DFT results

Crystal & Symmetry & System & Theory & Remark & Result & expt. \\
\hline
BiSbAlS$_{4}$Br & Cm, monoclinic & (001) biaxial strain, ε$_{∥}$ = -2.4%, ε$_{⊥}$ = 0 & HSE06+D3(BJ) & without LO-TO splitting & highest zone-center phonon 372 cm⁻¹ & - \\
BaVN$_{2}$ & P4/nmm, tetragonal & - & MS1 & - & volume 15 Å³ per atom & - \\
BeZn3Se3Te & R3m & - & PBEsol & doubtful & static dielectric constant 10 & - \\
SnSe$_{2}$ (stannic selenide) & R$\bar{3}$m, rhombohedral & - & HSE06 & - & theoretical band gap 1.0 eV & SnSe2 (P-3m1): band gap 1.0 eV \\
ordered Nb$_{0.5}$Ta$_{0.5}$Al$_{5}$ & P312, trigonal & - & HSE06 & - & theoretical band gap 0.0 eV & - \\
AlC$_{2}$ & P6/mmm, hexagonal & using the AlB$_{2}$ cell parameters & HSE06 & doubtful: the k-mesh, or the interpolation on it, may be too coarse & density of states within about 0.2 eV of the Fermi level 0.363 states/eV per atom & - \\
Zr3PdZn2 & P4mm & - & MACE-MPA-0 (machine-learned potential) & - & volume 19 Å³ per atom & - \\
Li$_{4}$PbSb$_{2}$ & R$\bar{3}$m, rhombohedral & - & LDA & - & hole mass (harmonic mean over directions) 0.412 m_e & - \\
ordered Zr$_{0.5}$Ti$_{0.5}$Se$_{2}$ & P2/m, monoclinic & - & rVV10 & - & shortest distance from Zr to its first shell of neighbours 2.702 Å; longest distance from Zr to its first shell of neighbours 2.704 Å & - \\
ordered InTe$_{0.25}$Se$_{0.5}$S$_{0.25}$ & Cm, monoclinic & (100) in-plane biaxial strain of -1.5% & r2SCAN+rVV10 & - & theoretical band gap 1.1 eV & - \\
Ca2GaAl & Cmcm & - & PBEsol & without LO-TO splitting & highest zone-center phonon 319 cm⁻¹ & - \\
Zr$_{8}$Co$_{3}$Ni & P422, tetragonal & - & LAK & - & density of states within about 0.4 eV of the Fermi level 1.060 states/eV per atom & - \\